Computed values

Within DFT-r2SCAN, Ca$_{5}$Ag$_{2}$Zn (I4/mcm) is found to have a mean Bader charge (Ca) of 1.23 e, a mean Bader charge (Ag) of -1.80 e and a mean Bader charge (Zn) of -2.56 e.
ScRh2Ga (Fm-3m) was studied in DFT-r2SCAN, where its mean Bader charge (Sc) equals 1.57 e, its mean Bader charge (Rh) equals -0.95 e and its mean Bader charge (Ga) equals 0.33 e.
Within DFT-r2SCAN, Ba$_{3}$Ag$_{2}$PuO$_{9}$ (P$\bar{3}$m1) is found to have a mean Bader charge (Ag) of 1.11 e, a mean Bader charge (Ba) of 1.62 e, a mean Bader charge (Pu) of 2.65 e and a mean Bader charge (O) of -1.08 e.
SrPd$_{2}$SiAs (I4mm) was studied in DFT-r2SCAN, where its mean Bader charge (Sr) equals 1.40 e, its mean Bader charge (Pd) equals -0.53 e, its mean Bader charge (Si) equals 0.39 e and its mean Bader charge (As) equals -0.75 e.